Simulation summary

According to HSE06 hybrid DFT, Hf on In's site next to a vacancy of Ga in InGaZnO4 (P2/m) (with its cations ordered, on the In site with 6 O neighbours at a mean 2.19 Å, net spin 1 μB at charge +1 and 2 μB at charge 0, in a metastable form at charge +1) (remark: may be a broken-symmetry spin state; one charge is never the lowest (negative U); such values missed their lab check) has an accepting-mode phonon energy ħΩ for charge state +1, along the +1/0 configuration coordinate of 25 meV, a structural relaxation energy of the q = 0 state from the atomic positions of the q = +1 state of 1.05 eV, a Huang–Rhys factor in charge state 0, starting from the geometry of charge state +1 of 31, an accepting-mode phonon energy ħΩ for charge state 0, along the +1/0 configuration coordinate of 28 meV and a FWHM at 0 K of the luminescence from electron capture by a centre of charge +1 of 0.46 eV. According to r2SCAN meta-GGA, a pair made of a calcium-for-hafnium substitution and interstitial hydrogen in monoclinic HfO₂ (P2₁/c) (net spin 1 μB at charge 0 and 0 μB at charge -1) (remark: one charge is never the lowest (negative U); such values missed their lab check) has an accepting-mode phonon energy ħΩ for charge state 0, along the 0/-1 configuration coordinate of 18 meV, a structural relaxation energy of the q = -1 state from the atomic positions of the q = 0 state of 1.05 eV, a Huang–Rhys factor in charge state -1, starting from the geometry of charge state 0 of 30, an accepting-mode phonon energy ħΩ for charge state -1, along the 0/-1 configuration coordinate of 29 meV and a FWHM at 0 K of the luminescence from electron capture by a centre of charge 0 of 0.58 eV. At the DD-r2SCAN level, a vacancy of Ti in anatase TiO2 (I41/amd) (net spin 1 μB at charge -3 and 0 μB at charge -4) (remark: one charge is never the lowest (negative U); such values missed their lab check) shows an accepting-mode phonon energy ħΩ for charge state -3, along the -3/-4 configuration coordinate of 42 meV, a structural relaxation energy of the q = -4 state from the atomic positions of the q = -3 state of 1.66 eV, a Huang–Rhys factor in charge state -4, starting from the geometry of charge state -3 of 30, an accepting-mode phonon energy ħΩ for charge state -4, along the -3/-4 configuration coordinate of 51 meV and a FWHM at 0 K of the luminescence from electron capture by a centre of charge -3 of 0.69 eV.